formula	space group	functional	remark	formation energy [eV per atom]	experimental value
CdPb3Se4	R-3m, no. 166	PET-OMat-S (machine-learned potential)	-	-0.54	-
TiZrSi2	Pmn21, no. 31	PBE	-	-0.84	-
Al3PSb2	Imm2, no. 44	LDA	doubtful: it includes the strain energy of another functional's geometry	-0.31	-
PdBr2 (palladium(II) bromide)	C2/c, no. 15	LDA	doubtful: it includes the strain energy of another functional's geometry	-0.54	PdBr2 (P21/c): formation enthalpy -104.2 kJ/mol, or -0.36 eV/atom (298 K)